DFT results

Calculations on the (111) surface of δ-yttrium dihydride [Fm$\bar{3}$m] with r2SCAN meta-GGA yield an E$_{vac}$ − E$_F$ of 2.84 eV.
Calculations on the (001) surface of Ta$_3$Se$_2$ [I4/mmm] with r²SCAN+rVV10 yield an E$_{vac}$ − E$_F$ of 3.78 eV.
Calculations on the (211) surface of D03 Fe$_3$Ga with r2SCAN meta-GGA yield an E$_{vac}$ − E$_F$ of 4.25 eV.
Calculations on the (100) surface of ε-Ag$_3$Sn [Pmmn] with r2SCAN meta-GGA yield an E$_{vac}$ − E$_F$ of 4.52 eV.
Calculations on the (100) surface of Y$_3$Ag [Pnma] with r2SCAN meta-GGA yield an E$_{vac}$ − E$_F$ of 3.11 eV.
With r2SCAN meta-GGA, we obtain for the (112) surface of tetragonal Nb$_5$Ge$_3$ an E$_{vac}$ − E$_F$ of 3.77 eV.
With r2SCAN meta-GGA, we obtain for the (0001) surface of Cr$_5$Ga [P$\bar{3}$m1] an E$_{vac}$ − E$_F$ of 4.31 eV.
With r2SCAN meta-GGA, we obtain for the (103) surface of ZrVMo [Imma] an E$_{vac}$ − E$_F$ of 3.69 eV.
Calculations on the (210) surface of GdPdZn [Pnma] with r2SCAN meta-GGA yield an E$_{vac}$ − E$_F$ of 3.56 eV.
Calculations on the (10$\bar{1}$1) surface of Mn$_3$Pt [P6$_3$/mmc] with r2SCAN meta-GGA yield an E$_{vac}$ − E$_F$ of 3.95 eV.
Calculations on the (010) surface of Ti$_2$MoC$_2$ [C2/m] with r2SCAN meta-GGA yield an E$_{vac}$ − E$_F$ of 3.94 eV.
With r2SCAN meta-GGA, we obtain for the (110) surface of Zr$_4$Ir [I4/m] an E$_{vac}$ − E$_F$ of 3.61 eV.
With r2SCAN meta-GGA, we obtain for the (110) surface of Hf$_2$NbIn [Fm$\bar{3}$m] an E$_{vac}$ − E$_F$ of 4.30 eV.
With r2SCAN meta-GGA, we obtain for the (010) surface of Ru$_3$Al$_2$Si [Cmmm] an E$_{vac}$ − E$_F$ of 4.74 eV.
Calculations on the (11$\bar{2}$4) surface of Ti$_2$Al [P6$_3$/mmc] with r2SCAN meta-GGA yield an E$_{vac}$ − E$_F$ of 3.92 eV.
Calculations on the (013) surface of CoNiSi [Pnma] with r2SCAN meta-GGA yield an E$_{vac}$ − E$_F$ of 5.01 eV.
Calculations on the (331) surface of IrIn$_2$ [Fm$\bar{3}$m] with r2SCAN meta-GGA yield an E$_{vac}$ − E$_F$ of 4.32 eV.
With DFT (PBEsol), we obtain for the (001) surface of V$_2$Ru$_3$In [P4/mmm] an E$_{vac}$ − E$_F$ of 3.92 eV.
Calculations on the (110) surface of Ni$_2$TiAl [Fm$\bar{3}$m] (non-spin-polarized) with r2SCAN meta-GGA yield an E$_{vac}$ − E$_F$ of 4.32 eV.
Calculations on the (001) surface of La3Zn2Ge2 [Immm] with r2SCAN meta-GGA yield an E$_{vac}$ − E$_F$ of 2.24 eV.
With r2SCAN meta-GGA, we obtain for the (110) surface of WTc$_2$Si [Fm$\bar{3}$m] an E$_{vac}$ − E$_F$ of 4.66 eV.
Calculations on the (20$\bar{2}$1) surface of Sr$_2$In$_7$ [P$\bar{3}$m1] with r2SCAN meta-GGA yield an E$_{vac}$ − E$_F$ of 3.64 eV.
Calculations on the (132) surface of Sr$_2$AuIn$_5$ [Cmcm] with r2SCAN meta-GGA yield an E$_{vac}$ − E$_F$ of 3.63 eV.
With r2SCAN meta-GGA, we obtain for the (221) surface of B2 TiZn an E$_{vac}$ − E$_F$ of 3.91 eV.